First-principles data

r2SCAN+U gives alpha-Ni2P2O7 in P21/c (remark: the magnetic order is undecided) a largest atomic moment of 1.74 μB, a magnetisation of 0.10 T and a lead of parallel spins over the best other order of -1 meV per magnetic atom. r2SCAN+rVV10 predicts that tetragonal Zn2GeSe4 in I-42m, #121 has a density of 5.14 g/cm³, an energy above competing phases of 5 meV/atom and a cohesive energy of 3.20 eV/atom. DFT (r2SCAN) predicts that hexagonal CaNi3Zn2 in P6/mmm, #191 has a resistivity at 300 K of a square wire 8 nm wide in r2SCAN, with any correction for spin-orbit coupling of 9.5 μΩ cm, a Drude lifetime of the electrons at 300 K of 18.5 fs, a phonon-limited resistivity at 77 K by Ziman's formula in r2SCAN, with any correction for spin-orbit coupling of 1.83 μΩ cm, a plasma energy in r2SCAN of 4.85 eV, a rise of the phonon-limited resistivity with temperature at 300 K in r2SCAN, with any correction for spin-orbit coupling of 0.359 % per K and a ratio of the highest to the lowest resistivity by direction in r2SCAN, with any correction for spin-orbit coupling of 4.88. DFT (r2SCAN) gives monoclinic RbLiTiF6 in P21/c, #14 a bulk modulus of 26 GPa.